Calculated properties

Within PET-OMAD-S (machine-learned potential), BeCu2SiS4 [Ama2] is found to have a bulk modulus of 92 GPa.

Within DFT-HSE06, Fr$_3$HF$_2$ [#164] is found to have a bulk modulus of 16 GPa.

CsGeO$_6$I [#149] was studied in MACE-MPA-0 (machine-learned potential), where its bulk modulus equals 37 GPa.

Within PET-OMat-S (machine-learned potential), Cd2Hg3Te5 [I-4m2] is found to have a bulk modulus of 33 GPa.

Within MACE-MPA-0 (machine-learned potential), InNiCoSb [#51] is found to have a bulk modulus of 104 GPa.

cadmium germanium diarsenide [#115] was studied in DFT-PBEsol, where its bulk modulus equals 59 GPa. In the lab, CdGeAs2 (I-42d) shows a bulk modulus of 69.7 GPa.

Mn$_3$W$_5$ [#139] (cell parameters taken from Fe$_5$Mn$_3$) was studied in MACE-MPA-0 (machine-learned potential), where its bulk modulus equals 683 GPa.

Ni$_2$NbMg [#225] was studied in PET-OMat-S (machine-learned potential), where its bulk modulus equals 144 GPa.

RuTa$_7$ [#139] was studied in DFT-r2SCAN, where its bulk modulus equals 218 GPa.

Within DFT-PBEsol, GaPd$_3$ [#221] is found to have a bulk modulus of 190 GPa.

Within DFT-r2SCAN, Sn$_4$CGe$_3$ [#156] is found to have a bulk modulus of 60 GPa.

W3Pt2Ni [P4/mmm] was studied in DFT-r2SCAN, where its bulk modulus equals 308 GPa.

Within MEAM (force field), Ti7Ni6 [R-3m] is found to have a bulk modulus of 144 GPa.

Within PET-OMat-S (machine-learned potential), magnesium telluride [#160] is found to have a bulk modulus of 32 GPa.

ordered Cd$_{0.5}$Hg$_{0.5}$S$_{0.5}$Se$_{0.5}$ [#156] was studied in PET-OMat-S (machine-learned potential), where its bulk modulus equals 47 GPa.

Within DFT-PBEsol, ordered Cs$_{0.5}$K$_{0.5}$CaAs [#99] is found to have a bulk modulus of 23 GPa.

Within PET-OMat-S (machine-learned potential), CoPd$_2$TiSi$_4$ [#6] is found to have a bulk modulus of 126 GPa.

AuPd$_2$V [#166] was studied in PET-MAD-S 1.6 (machine-learned potential), where its bulk modulus equals 152 GPa.

Within MACE-MPA-0 (machine-learned potential), Pd$_4$Co$_3$Fe$_8$Mn [#99] is found to have a bulk modulus of 153 GPa.

Pt4Cd3Al [I4/mmm] was studied in DFT-r2SCAN, where its bulk modulus equals 168 GPa.

W$_5$Ta$_4$ [#12] was studied in PET-OMat-S (machine-learned potential), where its bulk modulus equals 243 GPa.

AlRu$_4$Nb$_2$Ti [#166] was studied in DFT-HSE06, where its bulk modulus equals 259 GPa.

Within DFT-PBEsol, RhAgRu6 [P2/m] is found to have a bulk modulus of 289 GPa.

Within DFT-r2SCAN, Pt$_5$ScAs [#123] is found to have a bulk modulus of 207 GPa.